Calculated properties

## BeB4ON4 (R3m)
HSEsol results
calculated band gap: 6.76 eV

## Lu2Te3 (C2/m)
hybrid DFT (HSE06) results
calculated band gap: 1.28 eV

## ordered Mg0.75Cd0.25S (I4/mmm)
r2SCAN+rVV10 results
calculated band gap: 1.45 eV

## As4SeS2 (Pnma)
evGW0 results
calculated band gap: 3.18 eV

## RbY3Te8 (P21/c)
hybrid DFT (HSE06) results
calculated band gap: 0.69 eV

## Na2CuAs (Cmcm)
DD-r2SCANH with spin-orbit coupling results
calculated band gap: 1.37 eV

## LaCu7In6O14 (R-3)
hybrid DFT (HSE06) results
calculated band gap: 1.97 eV

## PbGe12Si11O48 (P1)
hybrid DFT (HSE06) results
calculated band gap: 4.49 eV